DFT results

We ran r2SCAN on Hf4Co2AsP [#6] and found that its N_5d(E_F) of Hf in states/(eV·Hf atom) is 0.60, its N_3d(E_F) of Co in states/(eV·Co atom) is 0.70, its N_4s(E_F) of As in states/(eV·As atom) is 0.010, its N_4p(E_F) of As in states/(eV·As atom) is 0.16 and its N_3p(E_F) of P in states/(eV·P atom) is 0.14.
When MgGa4Al [#12] is calculated with r2SCAN, the N_4s(E_F) of Ga in states/(eV·Ga atom) is 0.080, the N_4p(E_F) of Ga in states/(eV·Ga atom) is 0.32 and the N_3p(E_F) of Al in states/(eV·Al atom) is 0.22.
When Zr2Ag2Al [Cmmm] is calculated with r2SCAN, the N_4d(E_F) of Zr in states/(eV·Zr atom) is 0.96, the N_4d(E_F) of Ag in states/(eV·Ag atom) is 0.046 and the N_3p(E_F) of Al in states/(eV·Al atom) is 0.13.
When Ca2Pd2Al [#43] is calculated with r2SCAN, the N_3d(E_F) of Ca in states/(eV·Ca atom) is 0.30, the N_4d(E_F) of Pd in states/(eV·Pd atom) is 0.15 and the N_3p(E_F) of Al in states/(eV·Al atom) is 0.92.
We ran r2SCAN on Hf3RhAu2Al3 [#189] and found that its N_5d(E_F) of Hf in states/(eV·Hf atom) is 0.65, its N_4d(E_F) of Rh in states/(eV·Rh atom) is 0.28, its N_5d(E_F) of Au in states/(eV·Au atom) is 0.11 and its N_3p(E_F) of Al in states/(eV·Al atom) is 0.26.
We ran r2SCAN+rVV10 on Ba3CuAg [#12] and found that its N_5d(E_F) of Ba in states/(eV·Ba atom) is 0.97, its N_3d(E_F) of Cu in states/(eV·Cu atom) is 0.047 and its N_4d(E_F) of Ag in states/(eV·Ag atom) is 0.023.
We ran r2SCAN+U on Mn2ZrNbO8 [#65] and found that its N_3d(E_F) of Mn in states/(eV·Mn atom) is 0.43, its N_4d(E_F) of Zr in states/(eV·Zr atom) is 0.056, its N_4d(E_F) of Nb in states/(eV·Nb atom) is 0.098 and its N_2p(E_F) of O in states/(eV·O atom) is 0.085.
We ran r2SCAN on Fe3NiSi [#198] and found that its N_3d(E_F) of Fe in states/(eV·Fe atom) is 0.78, its N_3d(E_F) of Ni in states/(eV·Ni atom) is 0.63 and its N_3p(E_F) of Si in states/(eV·Si atom) is 0.26.
We ran r2SCAN+U on MnIrAsO6 [#163] and found that its N_3d(E_F) of Mn in states/(eV·Mn atom) is 0.076, its N_5d(E_F) of Ir in states/(eV·Ir atom) is 0.73, its N_4s(E_F) of As in states/(eV·As atom) is 0.017, its N_4p(E_F) of As in states/(eV·As atom) is 0.015 and its N_2p(E_F) of O in states/(eV·O atom) is 0.11.
We ran r2SCAN on La4YSn3 [#140] and found that its N_5d(E_F) of La in states/(eV·La atom) is 1.18, its N_4f(E_F) of La in states/(eV·La atom) is 0.083, its N_4d(E_F) of Y in states/(eV·Y atom) is 0.69, its N_5s(E_F) of Sn in states/(eV·Sn atom) is 0.016 and its N_5p(E_F) of Sn in states/(eV·Sn atom) is 0.15.
When PdZn2In [#63] is calculated with r2SCAN, the N_4d(E_F) of Pd in states/(eV·Pd atom) is 0.15, the N_3d(E_F) of Zn in states/(eV·Zn atom) is 0.006, the N_5s(E_F) of In in states/(eV·In atom) is 0.13 and the N_5p(E_F) of In in states/(eV·In atom) is 0.35.
When Gd6Zn23 [#225] is calculated with r2SCAN, the N_5d(E_F) of Gd in states/(eV·Gd atom) is 0.91, the N_4f(E_F) of Gd in states/(eV·Gd atom) is 0.041 and the N_3d(E_F) of Zn in states/(eV·Zn atom) is 0.009.